First-principles data

1. ordered Zr0.5Ti0.5VSi4 in No. 1, neutral silicon vacancy (next to 6 Si, 2 Ti, 2 V and 2 Zr), 36-atom cell: DFT (r2SCAN) mean outward shift of the defect site's first shell of neighbours -0.023 Å, largest shift of a host atom 0.253 Å
2. RhPd2In4 in No. 139, neutral antisite indium on the rhodium sublattice, 28-atom cell: DFT (r2SCAN) mean outward shift of the defect site's first shell of neighbours 0.124 Å, largest shift of a host atom 0.145 Å
3. IrGe2 in No. 12, neutral antisite iridium on the germanium sublattice (5-fold site), 36-atom cell: DFT (r2SCAN) mean outward shift of the defect site's first shell of neighbours 0.036 Å, largest shift of a host atom 0.166 Å
4. Cd3Hg3SeTe5 in No. 25, neutral cadmium vacancy (site 1 of 3), 24-atom cell: DFT-PBEsol mean outward shift of the defect site's first shell of neighbours -0.310 Å, largest shift of a host atom 0.337 Å